Fe2Co2Ni (R3m); PBEsol; total magnetic moment per atom: 1.73 μ_B/atom
AlVO3 (C2/m, #12); AM05; total magnetic moment per atom: 0.40 μ_B/atom
GdScSi (I4/mmm), (100) surface, 8.3 Å film; r2SCAN; total magnetic moment per atom: 2.71 μ_B/atom
BaMn2PAs (I4mm, #107), (100) face, 3.8 Å thick film; optB88-vdW; total magnetic moment per atom: 1.13 μ_B/atom